Calculated properties

Crystal  Space group  System  Theory  Result
Sn$_{4}$Re  I4/mmm  -  HSE06  density of states within about 0.4 eV of the Fermi energy 0.239 states/eV per atom; Γ-point frequency of the computational cell's topmost phonon branch 200.1 cm^-1
CaIr$_3$Ti$_2$  P4/mmm, No. 123  -  LDA  density of states within about 0.4 eV of the Fermi energy 0.647 states/eV per atom
Al$_4$CoNi  P2/m, No. 10  -  LDA  density of states within about 0.4 eV of the Fermi energy 0.279 states/eV per atom
Cu$_2$Te$_3$Zr  C2/m, No. 12  at 6 GPa  LDA  density of states within about 0.4 eV of the Fermi energy 0.158 states/eV per atom
Al$_5$B$_3$Zr$_4$  P-6m2, No. 187  -  LDA  density of states within about 0.4 eV of the Fermi energy 0.175 states/eV per atom
HfIr$_6$Sc$_3$Zr$_2$  C2/m, No. 12  -  r2SCAN  density of states within about 0.4 eV of the Fermi energy 0.519 states/eV per atom; Γ-point frequency of the computational cell's topmost phonon branch 274.1 cm^-1; ΔE$_{mix}$ vs. Cmmm ScHfIr$_2$ and Cmmm ScZrIr$_2$ 0.332 meV per atom
Al$_6$CdW$_3$Zn$_2$  Fmmm, No. 69  -  HSE06  density of states within about 0.4 eV of the Fermi energy 0.065 states/eV per atom; Γ-point frequency of the computational cell's topmost phonon branch 397.1 cm^-1; ΔE$_{mix}$ vs. I4/mmm WZnAl$_2$ and I4/mmm WCdAl$_2$ 12.12 meV per atom
Pt$_3$RuSr$_8$  Pm-3m, No. 221  -  HSE06  density of states within about 0.4 eV of the Fermi energy 0.559 states/eV per atom; Hill shear modulus 12.95 GPa; Young's modulus (Voigt–Reuss–Hill average) 34.36 GPa; elastic constant C$_{11}$ 78.43 GPa; elastic constant C$_{12}$ 10.29 GPa; elastic constant C$_{44}$ 5.86 GPa
PScTi  P4/nmm, No. 129  -  GAM  density of states within about 0.4 eV of the Fermi energy 0.798 states/eV per atom
Cu4AlGaS6  Cm  +2.4% biaxial strain in the (001) plane  LDA  density of states within about 0.4 eV of the Fermi energy 0.530 states/eV per atom
CNZr$_4$  Cmmm, No. 65  -  r2SCAN  density of states within about 0.4 eV of the Fermi energy 0.559 states/eV per atom
AgCu$_3$YZn$_2$  Fmm2, No. 42  -  GAM  density of states within about 0.4 eV of the Fermi energy 0.455 states/eV per atom; ΔE$_{mix}$ vs. I4/mmm YCu$_4$Zn$_2$ and I4/mmm YAg$_4$Zn$_2$ 21.73 meV per atom
As$_3$Ca$_4$Cu$_4$Sb  I4mm, No. 107  at 10 GPa  r2SCAN+D4  density of states within about 0.4 eV of the Fermi energy 0.098 states/eV per atom
SnGe3S2Se6  Pm  -  rVV10  density of states within about 0.4 eV of the Fermi energy 0.412 states/eV per atom
CdInIr$_4$Si$_2$Sr$_4$  I4mm, No. 107  -  HSE06  density of states within about 0.4 eV of the Fermi energy 0.327 states/eV per atom
HfSe$_{10}$V$_4$  P-3m1, No. 164  -  N12  density of states within about 0.4 eV of the Fermi energy 0.745 states/eV per atom; electron spin polarization in an energy window around E$_F$ 38.70 %; highest spin moment of any atom 0.955 μB
Al$_4$Co$_6$NbTa  I4/mmm, No. 139  -0.75% biaxial strain in the (001) plane  AM05  density of states within about 0.4 eV of the Fermi energy 0.579 states/eV per atom
SrNiGe3  Fmm2  -  HSE06  density of states within about 0.4 eV of the Fermi energy 0.270 states/eV per atom
Ti2NbWAl2  I4mm  -  r2SCAN-L  density of states within about 0.4 eV of the Fermi energy 0.708 states/eV per atom; ΔE$_{mix}$ vs. P4/mmm Ti$_3$WAl$_2$ and P4/mmm Nb$_3$WAl$_2$ -4.721 meV per atom
CdIn$_3$Mg$_2$Sc$_6$  C2/m, No. 12  +1.2% biaxial strain in the (100) plane  PBEsol  density of states within about 0.4 eV of the Fermi energy 0.891 states/eV per atom; energy difference ΔE with respect to the unstrained lattice 1.949 meV per atom; mean in-plane stress (negative in compression) 1.002 GPa
La3Y3Bi3Te2Se  Cm  at 1 GPa  LDA  density of states within about 0.4 eV of the Fermi energy 0.494 states/eV per atom
Ag2Sn  P-1  -  HSE06  density of states within about 0.4 eV of the Fermi energy 0.285 states/eV per atom
Ag3AsO4  P-43n  +1% biaxial strain in the (001) plane  PBEsol  density of states within about 0.4 eV of the Fermi energy 0.317 states/eV per atom; energy difference ΔE with respect to the unstrained lattice 0.692 meV per atom; mean in-plane stress (negative in compression) 0.752 GPa
AsC$_2$Zr$_3$  P6$_3$/mmc, No. 194  on the lattice of Ti3C2As  r2SCAN  density of states within about 0.4 eV of the Fermi energy 0.311 states/eV per atom
Cu3Au-type HfPt$_3$  -  -  PBEsol  density of states within about 0.4 eV of the Fermi energy 0.144 states/eV per atom; Γ-point frequency of the computational cell's topmost phonon branch 181.3 cm^-1
Sc2IrAg  Immm  -  LDA  density of states within about 0.4 eV of the Fermi energy 0.650 states/eV per atom
SSe$_7$Sn$_2$W$_2$  P3m1, No. 156  -  LAK  density of states within about 0.4 eV of the Fermi energy 0.128 states/eV per atom
Mg2Y2LuIn  P-3m1  -  LDA  density of states within about 0.4 eV of the Fermi energy 0.800 states/eV per atom; ΔE$_{mix}$ vs. P-3m1 Mg$_2$Y$_3$In and P-3m1 Mg$_2$Lu$_3$In -4.674 meV per atom
Ge4SSe7  P3m1  on the lattice of Sn4SSe7  rVV10  density of states within about 0.4 eV of the Fermi energy 0.553 states/eV per atom
Al$_6$NbPt$_4$Ta  I4/mmm, No. 139  -  PBEsol+SOC  density of states within about 0.4 eV of the Fermi energy 0.349 states/eV per atom
Au$_2$NbV  P4/mmm, No. 123  -  mBEEF  density of states within about 0.4 eV of the Fermi energy 0.942 states/eV per atom; ΔE$_{mix}$ vs. P4/mmm NbAu and P4/mmm VAu 13.84 meV per atom
Pt$_5$S$_3$Se$_5$Te$_2$  P3m1, No. 156  -3% biaxial strain in the (0001) plane, other dimensions held  LDA  density of states within about 0.4 eV of the Fermi energy 0.315 states/eV per atom